First-principles data

- tetragonal NaAcPb₂S₄ (I4/mmm, no. 139), (100)-oriented surface, 11.8 Å thin film: HSEsol calculated band gap 2.2 eV